Q: What does ωB97M-V//ωB97X-D3(BJ) give for the gas-phase ion-pair formation e⁻ + GaCpCl2 → GaCpCl⁺ + Cl⁻ + e⁻ (remark: not checked against measurements)?
A: The thermodynamic threshold (T = 0 K) is 6.99 eV.